Simulation summary

* In4Al2P3Sb3 (space group P3m1), +2.25% uniaxial strain along [0001], other dimensions held: DFT-PBEsol strain-induced change in total energy 4.588 meV atom⁻¹, uniaxial tensile stress (negative in compression) 2.318 GPa
* PtHgO2 (space group P21/c), -2% uniaxial strain along [010]: SevenNet-0 (machine-learned potential) (remark: doubtful: it relaxed to a cell whose proportions differ from the given one's by over 8%) strain-induced change in total energy 0.564 meV atom⁻¹, uniaxial tensile stress (negative in compression) -0.581 GPa
* β-trisilicon tetranitride (space group No. 176), +2% biaxial strain in the (10-10) plane: PET-OMat-S+D3(BJ) (machine-learned potential) strain-induced change in total energy 11.86 meV atom⁻¹, average in-plane stress (σxx + σyy)/2 (tensile > 0) 8.865 GPa
* ordered Ga0.6Al0.4P0.6As0.4 (space group No. 160), +1.5% shear strain between [0001] and [1-100]: GFN1-xTB (tight binding) strain-induced change in total energy 0.472 meV atom⁻¹, tangential stress 0.451 GPa
* Ti3Ta3Al2C4 (space group P3m1), +0.5% biaxial strain in the (10-10) plane: MACE-MPA-0 (machine-learned potential) strain-induced change in total energy 0.811 meV atom⁻¹, average in-plane stress (σxx + σyy)/2 (tensile > 0) 2.010 GPa
* TiNbAlC (space group P-6m2), +3% uniaxial strain along [0001]: PET-MAD-S 1.6 (machine-learned potential) strain-induced change in total energy 8.118 meV atom⁻¹, uniaxial tensile stress (negative in compression) 6.199 GPa
* Bi4 Ge1 Te7 (space group No. 164), -3% biaxial strain in the (0001) plane: DFT (LDA) strain-induced change in total energy 14.11 meV atom⁻¹, average in-plane stress (σxx + σyy)/2 (tensile > 0) -2.475 GPa
* TiMoCN (space group Cm), -1.2% biaxial strain in the (001) plane: SevenNet-0 (machine-learned potential) strain-induced change in total energy 3.389 meV atom⁻¹, average in-plane stress (σxx + σyy)/2 (tensile > 0) -4.172 GPa
* Pd3P (space group Pnma), -0.8% uniaxial strain along [010]: PET-OMAD-S (machine-learned potential) strain-induced change in total energy 0.435 meV atom⁻¹, uniaxial tensile stress (negative in compression) -1.252 GPa
* ordered In0.5GaAl0.5O3 (space group No. 146), +3% biaxial strain in the (0001) plane: SevenNet-0 (machine-learned potential) strain-induced change in total energy 21.99 meV atom⁻¹, average in-plane stress (σxx + σyy)/2 (tensile > 0) 10.95 GPa
* ordered In0.75Ga0.25P0.75As0.25 (space group No. 160), +1% biaxial strain in the (0001) plane: MACE-MPA-0+D3(BJ) (machine-learned potential) strain-induced change in total energy 2.025 meV atom⁻¹, average in-plane stress (σxx + σyy)/2 (tensile > 0) 1.278 GPa
* ordered Ta1.5Nb0.5O5 (space group No. 6), +2% biaxial strain in the (001) plane: SevenNet-l3i5 (machine-learned potential) strain-induced change in total energy 8.629 meV atom⁻¹, average in-plane stress (σxx + σyy)/2 (tensile > 0) 4.598 GPa
* Pb3Si5 (space group Pmm2), -2% biaxial strain in the (001) plane: DFT-PBEsol (remark: doubtful) strain-induced change in total energy 4.587 meV atom⁻¹
* Ge2 In1 Sc1 Te5 (space group No. 156), -0.5% biaxial strain in the (0001) plane: DFT-PBE (remark: doubtful: it includes the strain energy of another functional's geometry) strain-induced change in total energy -0.484 meV atom⁻¹
* ordered W0.75Mo0.25Se2 (space group No. 187), -3% biaxial strain in the (0001) plane: MACE-MPA-0+D3(BJ) (machine-learned potential) strain-induced change in total energy 26.99 meV atom⁻¹, average in-plane stress (σxx + σyy)/2 (tensile > 0) -7.387 GPa
* copper aluminium ditelluride (space group No. 156), +0.5% biaxial strain in the (0001) plane: DFT-PBEsol strain-induced change in total energy 0.420 meV atom⁻¹, average in-plane stress (σxx + σyy)/2 (tensile > 0) 0.535 GPa
* alpha-cristobalite silicon(IV) oxide (space group No. 92), +1% biaxial strain in the (110) plane: non-SCC DFTB (tight binding) strain-induced change in total energy 0.356 meV atom⁻¹, average in-plane stress (σxx + σyy)/2 (tensile > 0) 0.426 GPa
* O4 Zn3 (space group No. 227), +1.2% biaxial strain in the (111) plane: MACE-MPA-0 (machine-learned potential) strain-induced change in total energy 1.956 meV atom⁻¹, average in-plane stress (σxx + σyy)/2 (tensile > 0) 2.320 GPa
* cobalt(II) aluminate (space group No. 227), +1.2% biaxial strain in the (001) plane: rigid-ion Morse (force field) strain-induced change in total energy 1.733 meV atom⁻¹, average in-plane stress (σxx + σyy)/2 (tensile > 0) 2.429 GPa
* Ge1 Si5 Ti1 W2 (space group No. 107), +3% biaxial strain in the (001) plane, other dimensions held: PET-MAD-S 1.6 (machine-learned potential) strain-induced change in total energy 29.87 meV atom⁻¹, average in-plane stress (σxx + σyy)/2 (tensile > 0) 10.79 GPa
* HfTa2Nb2N5 (space group I4mm), -0.75% biaxial strain in the (001) plane: SevenNet-0 (machine-learned potential) strain-induced change in total energy 2.122 meV atom⁻¹, average in-plane stress (σxx + σyy)/2 (tensile > 0) -4.148 GPa
* 19H-carborundum (space group No. 156), +4.5% uniaxial strain along [0001], other dimensions held: DFT-PBEsol (remark: doubtful) strain-induced change in total energy 33.16 meV atom⁻¹
* ordered BaZr0.5Ti0.5O3 (space group No. 123), -3% biaxial strain in the (001) plane: PET-OMAD-S+D3(BJ) (machine-learned potential) strain-induced change in total energy 30.15 meV atom⁻¹, average in-plane stress (σxx + σyy)/2 (tensile > 0) -12.89 GPa
* RuIrCo (space group Imm2), -1.6% uniaxial strain along [001]: PET-OMat-S (machine-learned potential) strain-induced change in total energy 4.614 meV atom⁻¹, uniaxial tensile stress (negative in compression) -7.420 GPa
* C15 LaNi2, +1.5% biaxial strain in the (111) plane, other dimensions held: MACE-MPA-0 (machine-learned potential) strain-induced change in total energy 5.015 meV atom⁻¹, average in-plane stress (σxx + σyy)/2 (tensile > 0) 3.103 GPa
* ordered Mg0.5Cd0.5Se (space group No. 160), -1% biaxial strain in the (10-10) plane: DFT-r2SCAN strain-induced change in total energy 1.233 meV atom⁻¹, average in-plane stress (σxx + σyy)/2 (tensile > 0) -0.719 GPa
* Co4Pd3Ni (space group Amm2), -2% biaxial strain in the (001) plane: EAM (force field) strain-induced change in total energy 7.406 meV atom⁻¹, average in-plane stress (σxx + σyy)/2 (tensile > 0) -4.596 GPa
* Fe1 Mo1 Ti2 (space group No. 10), +1% uniaxial strain along [001]: EAM (force field) strain-induced change in total energy 0.654 meV atom⁻¹, uniaxial tensile stress (negative in compression) 1.321 GPa
* Cu1 Pd1 Sn8 (space group No. 21), -1.2% uniaxial strain along [100]: MACE-MPA-0 (machine-learned potential) strain-induced change in total energy 0.509 meV atom⁻¹, uniaxial tensile stress (negative in compression) -0.554 GPa
* As1 Hg1 K2 (space group No. 194), +1% biaxial strain in the (10-10) plane: PET-MAD-S 1.6 (machine-learned potential) strain-induced change in total energy 0.351 meV atom⁻¹, average in-plane stress (σxx + σyy)/2 (tensile > 0) 0.192 GPa
* Ga6AlSb7 (space group Imm2), +1% biaxial strain in the (001) plane, other dimensions held: MACE-MPA-0 (machine-learned potential) strain-induced change in total energy 2.000 meV atom⁻¹, average in-plane stress (σxx + σyy)/2 (tensile > 0) 1.051 GPa
* ordered In0.75Ga0.25Te0.5Se0.5 (space group No. 156), +0.5% biaxial strain in the (0001) plane: PET-OMAD-S+D3(BJ) (machine-learned potential) strain-induced change in total energy 0.366 meV atom⁻¹, average in-plane stress (σxx + σyy)/2 (tensile > 0) 0.387 GPa